Computed values

[r2SCAN+rVV10] rearranged form of bare monoclinic HfO2(001), A = 1.05 nm² per surface cell: vacuum-referenced VBM of the slab's upper half = -8.09 eV, LUMO level of the upper half of the slab relative to vacuum = -3.24 eV
[r2SCAN+rVV10] bare Mo(110) surface, reaction [O]* + Mo(CO)6 → [O]Mo(CO)5* + CO at a full inhibitor layer of pivalic acid (bound by tBuCOOH → C5H9O* + O* + ½ H2; 2.6 per nm²), slab cell with a surface area of 1.54 nm² (remark: not checked against measurements): reaction energy with the products still adsorbed, referenced to the separated reactants = 0.50 eV, reaction energy including product desorption, relative to the separated reactants = 2.01 eV
[LDA on r2SCAN+rVV10 geometries] wurtzite Al0.67Sc0.33N(0001) thin-film capacitor with its top and bottom Al(111) electrodes shorted together, 8 cation planes thick, ordered alloy with zigzag chains of the rarer cation, fcc Al strained to fit the film, abrupt single-domain model, with 1 N removed and 1 O added for each outermost cation at its top interface, at the bottom electrode (remark: the same calculation in r2SCAN+rVV10 missed its lab check; an electrode reconstructed; carriers spilled into the film in r2SCAN+rVV10, so barriers and fields reflect a pinned band edge, not the interface; includes any change in the interface's bonding): electron barrier change ΔΦ_n upon polarization switching (away from the electrode minus toward it) = -0.32 eV
[r2SCAN+rVV10] organosilicate glass (SiCOH) with CH3/Si = 1/3 (Si30C10O55H30 model), reaction Si-O + H2 → Si-H + H-O of one molecule with one Si-O bond, one site picked for a low TS, d(Si–O) = 1.62 Å, CN(attacked Si) = 4 O, CN(leaving O) = 2 Si, θ(Si–O–Si) = 122°, pre-reactive complex (remark: the glass is a bond-switching model): d(Si–O) between the attacked and leaving atoms = 1.62 angstrom, Si–H distance (attacked atom to the molecule's attacking atom) = 4.21 angstrom, distance between the attacking H of the molecule and the transferred H = 0.74 angstrom, distance between the leaving O and the transferred H = 3.29 angstrom